Compound; Symmetry; Case; experiment; Functional; Remark; Result
NaGaSe2; I4/mcm; (101) surface, 4.9 Å film; -; PET-MAD-S 1.6 (machine-learned potential); -; surface energy per unit area 0.22 J m⁻²
ordered PtGe0.5Si0.5; #26; Ge_i (q = 0), 32-atom cell, μi = μi(pure element); -; DFT-PBE; doubtful: it includes the strain energy of another functional's geometry; defect formation enthalpy ΔHf 4.60 eV
Ga2Ca(10-10); #194; d_slab = 11.7 Å; -; DFT-PBE; doubtful: the cells may differ in a second way, such as a distortion that only some of them made, so their differences needn't come from the stated change; surface energy per unit area 1.06 J m⁻²
NiRuGe2(010); #31; d_slab = 16.8 Å; -; DFT-r2SCAN; -; "mean nearest-neighbour distance 2.398 Å; extent of the slab's atomic coordinates along the surface normal 15.76 Å; minimum distance between any two atoms 2.354 Å"
TiHfSi2O8; #119; -; -; DFT-r2SCAN; -; calculated Eg 2.87 eV
ZrTiSi2; P21/m; (010) surface, 5.6 Å film; -; rVV10; doubtful: it includes the strain energy of another functional's geometry; surface energy per unit area 1.89 J m⁻²
ordered Sc0.875In0.125N; #12; Y_Sc (site 4 of 4), 1 out of 21; -; vdW-DF-cx; doubtful: it includes the strain energy of another functional's geometry; substitutional energy 0.81 eV
In3Sc4N7; #12; O_N (site 3 of 4), 1 out of 14; -; SevenNet-0 (machine-learned potential); -; substitutional energy -2.32 eV
rhombohedral InSe; -; 2D sheet, 2L; -; PBE+D3(BJ); -; VBM depth below vacuum 5.63 eV
rocksalt ZrC(001); -; d_slab = 11.8 Å; ZrC (Fm-3m): mean surface energy 0.9 J/m²; DFT (LDA); doubtful: it includes the strain energy of another functional's geometry; surface energy per unit area 2.05 J m⁻²
TaHfC2(10-10); #166; d_slab = 5.5 Å; -; DFT-PBEsol; -; "mean nearest-neighbour distance 2.067 Å; extent of the slab's atomic coordinates along the surface normal 4.413 Å; minimum distance between any two atoms 1.981 Å"
LiAgCl2(10-10); #166; d_slab = 6.4 Å; -; PET-MAD-S 1.6 (machine-learned potential); -; surface energy per unit area 0.36 J m⁻²